1. Y3Ni4Ga4 (space group I-43m): r2SCAN interband contribution to ε_2 at 0.5 eV 43, interband contribution to ε_2 at 0.75 eV 53, interband contribution to ε_2 at 1 eV 26, interband contribution to ε_2 at 1.25 eV 24, interband contribution to ε_2 at 1.5 eV 26, interband contribution to ε_2 at 2 eV 20
2. Bi3 Ni4 Sb5 Y4 (space group No. 115): r2SCAN interband contribution to ε_2 at 3 eV 9.6, interband contribution to ε_2 at 5 eV 7.7
3. Ir1 Nb1 Pd1 Ta1 (space group No. 47): r2SCAN interband contribution to ε_2 at 3 eV 17, interband contribution to ε_2 at 5 eV 12
4. Dy1 Ga1 Pd1 (space group No. 62): r2SCAN interband contribution to ε_2 at 0.5 eV 76, interband contribution to ε_2 at 0.75 eV 62, interband contribution to ε_2 at 1 eV 39, interband contribution to ε_2 at 1.25 eV 30, interband contribution to ε_2 at 1.5 eV 20, interband contribution to ε_2 at 2 eV 13
5. Ag1 Sn8 Sr2 (space group No. 123): r2SCAN interband contribution to ε_2 at 3 eV 7.4, interband contribution to ε_2 at 5 eV 5.0
6. C2 P1 Sb1 Zr4 (space group No. 187): r2SCAN interband contribution to ε_2 at 0.5 eV 60, interband contribution to ε_2 at 0.75 eV 46, interband contribution to ε_2 at 1 eV 40, interband contribution to ε_2 at 1.25 eV 42, interband contribution to ε_2 at 1.5 eV 23, interband contribution to ε_2 at 2 eV 16
7. Ga1 P3 Pt7 Sr2 (space group No. 119): r2SCAN interband contribution to ε_2 at 3 eV 11, interband contribution to ε_2 at 5 eV 6.8
8. Ni3 Pt3 Zr2 (space group No. 47): r2SCAN interband contribution to ε_2 at 0.5 eV 8.5, interband contribution to ε_2 at 0.75 eV 8.3, interband contribution to ε_2 at 1 eV 15, interband contribution to ε_2 at 1.25 eV 28, interband contribution to ε_2 at 1.5 eV 43, interband contribution to ε_2 at 2 eV 41
9. Ga1 Ni1 Zr1 (space group No. 189): r2SCAN interband contribution to ε_2 at 3 eV 18, interband contribution to ε_2 at 5 eV 10
10. Al1 Ni8 P2 (space group No. 71): r2SCAN interband contribution to ε_2 at 0.5 eV 59, interband contribution to ε_2 at 0.75 eV 64, interband contribution to ε_2 at 1 eV 45, interband contribution to ε_2 at 1.25 eV 39, interband contribution to ε_2 at 1.5 eV 30, interband contribution to ε_2 at 2 eV 17
11. Cu2 Pd2 Zn7 (space group No. 44): r2SCAN interband contribution to ε_2 at 0.5 eV 70, interband contribution to ε_2 at 0.75 eV 51, interband contribution to ε_2 at 1 eV 32, interband contribution to ε_2 at 1.25 eV 21, interband contribution to ε_2 at 1.5 eV 18, interband contribution to ε_2 at 2 eV 12
12. C1 P3 S4 Y8 (space group No. 166): r2SCAN interband contribution to ε_2 at 0.5 eV 12, interband contribution to ε_2 at 0.75 eV 3.9, interband contribution to ε_2 at 1 eV 2.1, interband contribution to ε_2 at 1.25 eV 1.6, interband contribution to ε_2 at 1.5 eV 1.3, interband contribution to ε_2 at 2 eV 2.0
13. Ca3 Y5 (space group No. 123): r2SCAN interband contribution to ε_2 at 3 eV 5.5, interband contribution to ε_2 at 5 eV 3.2
14. Ga1 Pt2 Rh1 Sn2 Y3 (space group No. 38): r2SCAN interband contribution to ε_2 at 0.5 eV 21, interband contribution to ε_2 at 0.75 eV 14, interband contribution to ε_2 at 1 eV 14, interband contribution to ε_2 at 1.25 eV 16, interband contribution to ε_2 at 1.5 eV 17, interband contribution to ε_2 at 2 eV 17
15. CaIn4 (space group Imma): r2SCAN interband contribution to ε_2 at 3 eV 7.3, interband contribution to ε_2 at 5 eV 3.2
16. Au4 In2 Rb1 (space group No. 140): r2SCAN interband contribution to ε_2 at 3 eV 7.9, interband contribution to ε_2 at 5 eV 3.7